Simulation summary

## gas-phase dissociative electron attachment e⁻ + SiEt4 → SiEt3⁻ + C2H5
r2SCAN-D4//ωB97X-D3(BJ) results
remark: not checked against measurements
E_th (thermochemical, 0 K): 2.56 eV

## the gas-phase dissociative electron attachment e⁻ + RuMeCl3 → RuCl3 + CH3⁻
ωB97M-V//ωB97X-D3(BJ) results
remark: not checked against measurements; a ground state's spin is unsure
E_th (thermochemical, 0 K): 1.99 eV

## the gas-phase dissociative ionization e⁻ + SeH(SH) → Se(SH)⁺ + H + 2 e⁻
r2SCAN-D4//ωB97X-D3(BJ) results
remark: not checked against measurements; a ground state's spin is unsure
E_th (thermochemical, 0 K): 11.78 eV

## gas-phase dissociative electron attachment e⁻ + Hacnac → CH3NHC(CH3)CHCO + CH3⁻, parent molecule: 4-methylamino-3-penten-2-one
ωB97M-V//ωB97X-D3(BJ) results
remark: not checked against measurements
E_th (thermochemical, 0 K): 3.63 eV

## electron-impact fragmentation of CH3CF=CH2 gas into the cation CH3CCH2⁺ and the atomic anion F⁻, parent molecule: 2-fluoropropene
B2GP-PLYP-D3(BJ)//ωB97X-D3(BJ) results
remark: not checked against measurements
E_th (thermochemical, 0 K): 9.37 eV

## gas-phase dissociative electron attachment e⁻ + Ti(MeCp)Cl3 → Ti(MeCp)Cl2⁻ + Cl
B2GP-PLYP-D3(BJ)//ωB97X-D3(BJ) results
remark: not checked against measurements
E_th (thermochemical, 0 K): 2.62 eV

## the gas-phase ion-pair formation e⁻ + BH2(vinyl) → BH(vinyl)⁺ + H⁻ + e⁻
ωB97M-V//ωB97X-D3(BJ) results
remark: not checked against measurements
E_th (thermochemical, 0 K): 10.50 eV

## gas-phase dissociative ionization e⁻ + AgMe → Ag + CH3⁺ + 2 e⁻
CCSD(T)//ωB97X-D3(BJ) results
remark: not checked against measurements
E_th (thermochemical, 0 K): 11.66 eV

## the gas-phase dissociative ionization e⁻ + Hnacnac → CH3NHC(CH2)CHC(CH3)NCH3⁺ (rearranged) + H + 2 e⁻, parent molecule: N,N'-dimethyl-2,4-pentanediimine (enamine)
ωB97M-V//ωB97X-D3(BJ) results
E_th (thermochemical, 0 K): 10.29 eV

## polar dissociation of an isolated TiBr2 molecule to TiBr⁺ and Br⁻ by electron impact
r2SCAN-D4//ωB97X-D3(BJ) results
remark: not checked against measurements; an electronic state is unsure
E_th (thermochemical, 0 K): 8.07 eV

## the gas-phase dissociative electron attachment e⁻ + SnH(CF3) → Sn(CF3)⁻ + H
CCSD(T)//ωB97X-D3(BJ) results
remark: not checked against measurements
E_th (thermochemical, 0 K): 0.87 eV

## the gas-phase dissociative electron attachment e⁻ + NHF2 → NF2 + H⁻
r2SCAN-D4//ωB97X-D3(BJ) results
remark: not checked against measurements
E_th (thermochemical, 0 K): 2.17 eV

## loss of Br⁻ from YBr3 on gas-phase electron attachment to leave neutral YBr2
PBE0-D3(BJ)//ωB97X-D3(BJ) results
remark: not checked against measurements
E_th (thermochemical, 0 K): 1.35 eV

## the gas-phase ion-pair formation e⁻ + Sb(OMe)3 → Sb(OMe)2⁺ + OCH3⁻ + e⁻
r2SCAN-D4//ωB97X-D3(BJ) results
remark: not checked against measurements
E_th (thermochemical, 0 K): 8.61 eV

## the gas-phase dissociative electron attachment e⁻ + Si(NMe2)3(OH) → Si(NMe2)2(OH)⁻ + NMe2
r2SCAN-D4//ωB97X-D3(BJ) results
remark: not checked against measurements
E_th (thermochemical, 0 K): 2.95 eV

## loss of Cl⁻ from HfClBr2 on gas-phase electron attachment to leave neutral HfBr2
r2SCAN-D4//ωB97X-D3(BJ) results
remark: not checked against measurements
E_th (thermochemical, 0 K): 1.83 eV

## IrO(OH)2⁻ formation by electron attachment to gas-phase IrO2(OH)2 with loss of a neutral oxygen atom
ωB97M-V//ωB97X-D3(BJ) results
remark: not checked against measurements; a ground state's spin is unsure
E_th (thermochemical, 0 K): 1.09 eV

## gas-phase dissociative electron attachment e⁻ + ZrF4(NMe3) → ZrF3(NMe3) + F⁻
PBE0-D3(BJ)//ωB97X-D3(BJ) results
remark: not checked against measurements
E_th (thermochemical, 0 K): 3.39 eV

## gas-phase dissociative electron attachment e⁻ + SiI(NMe2)3 → Si(NMe2)3 + I⁻
ωB97M-V//ωB97X-D3(BJ) results
remark: not checked against measurements
E_th (thermochemical, 0 K): 0.69 eV

## reaction SiHFClBr(g) + e⁻ → SiHFCl⁺(g) + Br(g) + 2e⁻
ωB97M-V//ωB97X-D3(BJ) results
remark: not checked against measurements
E_th (thermochemical, 0 K): 12.01 eV

## the gas-phase dissociative electron attachment e⁻ + SiCl(OMe)2 → SiCl(OMe)⁻ + OCH3
r2SCAN-D4//ωB97X-D3(BJ) results
remark: not checked against measurements
E_th (thermochemical, 0 K): 2.34 eV

## reaction ClO(g) + e⁻ → O⁺(g) + Cl⁻(g) + e⁻
r2SCAN-D4//ωB97X-D3(BJ) results
remark: not checked against measurements
E_th (thermochemical, 0 K): 13.07 eV

## ReCl3⁻ formation by electron attachment to gas-phase ReOCl3 with loss of a neutral oxygen atom
PBE0-D3(BJ)//ωB97X-D3(BJ) results
remark: not checked against measurements; a ground state's spin is unsure
E_th (thermochemical, 0 K): 3.81 eV

## gas-phase dissociative ionization e⁻ + CoMe(CO)4 → CoMe(CO)3 + CO⁺ + 2 e⁻
r2SCAN-D4//ωB97X-D3(BJ) results
remark: not checked against measurements; a ground state's spin is unsure
E_th (thermochemical, 0 K): 15.37 eV

## gas-phase dissociative electron attachment e⁻ + InH2Ph → InHPh + H⁻
CCSD(T)//ωB97X-D3(BJ) results
remark: not checked against measurements
E_th (thermochemical, 0 K): 2.34 eV

## gas-phase dissociative ionization e⁻ + InMe(acac) → In(acac) + CH3⁺ + 2 e⁻, acac: acetylacetonato
B2GP-PLYP-D3(BJ)//ωB97X-D3(BJ) results
remark: not checked against measurements
E_th (thermochemical, 0 K): 10.39 eV

## gas-phase dissociative electron attachment e⁻ + MoOCl(OEt) → MoCl(OEt) + O⁻
CCSD(T)//ωB97X-D3(BJ) results
remark: not checked against measurements; some of this molecule's thresholds have a large triples correction
E_th (thermochemical, 0 K): 5.46 eV

## C2F5⁻ formation by electron attachment to gas-phase C2F5Br with loss of a neutral bromine atom, parent molecule: bromopentafluoroethane
ωB97M-V//ωB97X-D3(BJ) results
remark: not checked against measurements
E_th (thermochemical, 0 K): 0.95 eV

## the gas-phase dissociative electron attachment e⁻ + RuH2(PF3)3 → RuH2(PF3)2⁻ + PF3
ωB97M-V//ωB97X-D3(BJ) results
remark: not checked against measurements
E_th (thermochemical, 0 K): -0.26 eV

## gas-phase dissociative electron attachment e⁻ + HfCl(NMe2)3 → Hf(NMe2)3⁻ + Cl
PBE0-D3(BJ)//ωB97X-D3(BJ) results
remark: not checked against measurements
E_th (thermochemical, 0 K): 5.50 eV

## the gas-phase dissociative ionization e⁻ + Rh(PH3) → Rh⁺ + PH3 + 2 e⁻
ωB97M-V//ωB97X-D3(BJ) results
remark: not checked against measurements; an atom's spin-orbit lowering may be too small
E_th (thermochemical, 0 K): 9.01 eV

## the gas-phase dissociative ionization e⁻ + Se(SiH3) → Se⁺ + SiH3 + 2 e⁻
r2SCAN-D4//ωB97X-D3(BJ) results
remark: not checked against measurements
E_th (thermochemical, 0 K): 12.94 eV